Computed values

Measurements on Cs2ZrO3 (Cmcm) find a density of 5.2 g/cm³ (orthorhombic, theoretical (X-ray) density). Within r²SCAN, the cesium zirconium oxide Cs2ZrO3 in No. 63 is found to have a density of 5.15 g/cm³, an energy above competing phases of -70 meV/atom and a cohesive energy of 5.26 eV/atom. Within r²SCAN+rVV10, Nd4CS2 in No. 65 is found to have a formation energy of -1.47 eV per atom. CuGeAsTe in R3m was studied in Boltzmann equation in the hybrid HSE06, where its share of the lattice thermal conductivity that is tunnelling between modes at 300 K by the Boltzmann equation in HSE06 equals 0.41 % and its mean width of the phonons, as a share of their frequency, at 300 K by the Boltzmann equation in HSE06 equals 0.92 %. Y8C3OS4 in R-3m was studied in r²SCAN, where its bulk modulus equals 113 GPa. Within r²SCAN, SnCdSbP in No. 9 is found to have a density of 5.34 g/cm³, an energy above competing phases of 22 meV/atom and a cohesive energy of 2.68 eV/atom. Within strained cells' stresses (r²SCAN+rVV10), sulvanite-type VCu3Te4 is found to have a longitudinal modulus, as AMSET was given it of 67 GPa. CsAs3O8 in No. 147 was studied in HSE06, where its magnetic moment equals 0.00 μB per atom. Cu4TeS3 in No. 31 was studied in r²SCAN+rVV10, where its density equals 5.33 g/cm³, its energy above competing phases equals 40 meV/atom, its cohesive energy equals 3.72 eV/atom and its states at Fermi level equals 0.68 per eV per atom. chalcopyrite CuBSe2 in I-42d was studied in r²SCAN, where its lattice thermal conductivity along a at 300 K by the Boltzmann equation in r2SCAN equals 6.92 W/(m K), its lattice thermal conductivity along b at 300 K by the Boltzmann equation in r2SCAN equals 6.92 W/(m K), its lattice thermal conductivity along c at 300 K by the Boltzmann equation in r2SCAN equals 7.97 W/(m K), its free path beyond which half of the heat is carried at 300 K by the Boltzmann equation in r2SCAN equals 103.5 nm, its mean lattice thermal conductivity with one isotope of each element at 300 K by the Boltzmann equation in r2SCAN equals 7.53 W/(m K) and its share of the heat-carrying phonons' scattering that is by four-phonon collisions at 300 K by the Boltzmann equation in r2SCAN equals 6.6 %. Within r²SCAN+U, the strontium chromium oxide Sr5Cr5O14 in No. 8 (remark: the crystal is unstable) is found to have an energy given off in reacting with ice of 2.37 eV per molecule. the nickel oxide Ni37O40 in No. 139 was studied in r²SCAN+U, where its density equals 6.47 g/cm³ and its energy above competing phases equals 7 meV/atom. Within r²SCAN, Lu3Te4 in Cmmm is found to have a formation energy of -1.50 eV per atom.